Compound & Symmetry & System & Method & Result \\
\hline
tetragonal Y3Ru2In & P4/mmm & (110) in-plane biaxial strain of +1% & DFT-PBEsol & lowest Γ-point phonon frequency excluding acoustic modes (imaginary reported as negative) 61.66 cm⁻¹ \\
monoclinic MgHg2S3 & Cc & +1.2% strain applied along the [010] axis & DFT-PBEsol & lowest Γ-point phonon frequency excluding acoustic modes (imaginary reported as negative) 23.48 cm⁻¹ \\
cubic ScTiMo4 & F-43m & - & PET-MAD-S 1.6 (machine-learned potential) & lowest Γ-point phonon frequency excluding acoustic modes (imaginary reported as negative) 170.0 cm⁻¹ \\
monoclinic VTaGe4 & C2/m & at p = 20 GPa & DFT-PBEsol & lowest Γ-point phonon frequency excluding acoustic modes (imaginary reported as negative) 159.4 cm⁻¹ \\
rhombohedral Ir2NiAu2 & R-3m & in the unit cell of Ir2Cu2Ni & DFT-PBEsol & lowest Γ-point phonon frequency excluding acoustic modes (imaginary reported as negative) 73.84 cm⁻¹ \\
ZnBr3 & C2 & - & HSE12 & lowest Γ-point phonon frequency excluding acoustic modes (imaginary reported as negative) 25.53 cm⁻¹ \\
Hf3Se2Te4 & P-3m1 & - & r2SCAN+D3(BJ) & lowest Γ-point phonon frequency excluding acoustic modes (imaginary reported as negative) 17.39 cm⁻¹ \\
trigonal LaY2LuO6 & P3m1 & - & DFT-PBEsol & lowest Γ-point phonon frequency excluding acoustic modes (imaginary reported as negative) 67.79 cm⁻¹; mean electronic dielectric constant ε∞ 4.666; isotropically averaged refractive index n(λ → ∞) 2.160; linear birefringence (e-ray index minus o-ray index) -0.031 \\